DFT results

Task: estimate the BLYP result for a thin film exposing the (010) face of MoTa (~14 Å thick ({110} of the parent cubic lattice), outermost Ta replaced by Ti).
Answer: density of states N(E) averaged over approximately E_F ± 0.2 eV 0.969 states/eV per atom

Task: estimate the PBE result for the (001) surface of AuBe (P213) (7.0 Å film).
Answer: workfunction 5.0 eV

Q: What does PBE give for Mo2TiVN4 (P-3m1)?
A: The density of states N(E) averaged over approximately E_F ± 0.4 eV is 0.374 states/eV per atom.

Q: What does LDA give for a two-dimensional structure of ordered W0.5Mo0.5Te2 (Pmn21) (2-layer)?
A: The workfunction is 4.7 eV.